Calculated properties

compound & symmetry & method & result \\
\hline
GaLu$_{2}$Ni & P4/mmm, tetragonal & DFT-LDA & electronic DOS in a window of about ±0.2 eV centered on the Fermi energy 0.545 states/eV per atom; ⟨v$_{F}$⟩ 4.522 10⁵ m/s \\
S$_{4}$Se$_{2}$Ta$_{2}$W & P-6m2, hexagonal & rev-vdW-DF2 & formation enthalpy -0.98 eV atom⁻¹ \\
WIr2Co & Amm2 & r2SCAN meta-GGA & bulk modulus K 325 GPa \\
cubic NiO$_{6}$Sr$_{2}$W & - & vdW-DF-cx & net magnetization 0.20 μ_B/atom \\
CaIn$_{2}$Ir$_{2}$ & P2$_{1}$/m, monoclinic & GGA-PBEsol & electronic DOS in a window of about ±0.2 eV centered on the Fermi energy 0.475 states/eV per atom; relative energy E$_{rel}$ (reference: Fmmm structure) 44.89 meV/atom \\
O$_{6}$Sr$_{2}$TaZr & Fm-3m, cubic & PBEsol+U & electronic DOS in a window of about ±0.2 eV centered on the Fermi energy 0.186 states/eV per atom \\
MgZr3Ir2NiGa2 & Amm2 & GGA-PBEsol & electronic DOS in a window of about ±0.2 eV centered on the Fermi energy 0.587 states/eV per atom \\
cubic perovskite BaO$_{3}$Ti & - & rigid-ion Morse (force field) & relative energy E$_{rel}$ (reference: Amm2 structure) 0.00 meV/atom \\